Si(100)-(2×1), with one H on each dimer atom, reaction Si-H* + Ta(NMe2)5 → Si-NMe2* + TaH(NMe2)4 (ligand's swap with surface hydrogen), 1.18 nm² cell / HSE06-D3(BJ)//r²SCAN+rVV10 (remark: its k-points omit Γ, so the gap may be too wide) / theoretical E$_{gap}$ (thin slab, incl. surface states, before reaction) 2.12 eV / E$_{HOMO}$ (slab, vs. vacuum, before reaction) -5.50 eV / lowest unoccupied energy level of the starting slab with respect to vacuum -3.38 eV / theoretical gap between the highest occupied and lowest unoccupied levels of the thin slab at the transition state (surface states included) 2.00 eV / theoretical thin-slab E$_g$ including surface states after reaction and desorption of any gaseous byproduct 2.05 eV / energy of the slab's highest occupied state with respect to vacuum after reaction and desorption of any gaseous byproduct -5.17 eV
α-cristobalite SiO2(101) with 4.9 single silanols per nm², reaction Sn-O-H* + Zr(NMe2)4 → Sn-O-Zr(NMe2)3* + HNMe2 (next cycle's ligand exchange; following O-H* + SnCl4 → O-SnCl3* + HCl and then O-SnCl3* + H2O → O-SnCl2(OH)* + HCl and then O-SnCl2(OH)* + H2O → O-SnCl(OH)2* + HCl and then O-SnCl(OH)2* + H2O → O-Sn(OH)3* + HCl; the grafted Sn is bonded to one O and one OH of the surface), 1.63 nm² cell / HSE06-D3(BJ)//r²SCAN+rVV10 (remark: the starting surface has a lower form) / theoretical E$_{gap}$ (thin slab, incl. surface states, before reaction) 6.18 eV / E$_{HOMO}$ (slab, vs. vacuum, before reaction) -8.82 eV / lowest unoccupied energy level of the starting slab with respect to vacuum -2.64 eV / theoretical thin-slab E$_g$ including surface states after reaction and desorption of any gaseous byproduct 4.64 eV / energy of the slab's highest occupied state with respect to vacuum after reaction and desorption of any gaseous byproduct -6.04 eV / vacuum-referenced LUMO level of the slab after the step and desorption of any gaseous product -1.40 eV